DFT results

Sn₈HgZnPt₆La₄ (I-42m)
functional: optPBE-vdW
remark: doubtful: the cell and its end members may not have kept one structure
mixing enthalpy with respect to P-4m2 La₂Pt₃ZnSn₄ and P-4m2 La₂Pt₃HgSn₄: -2.151 meV/atom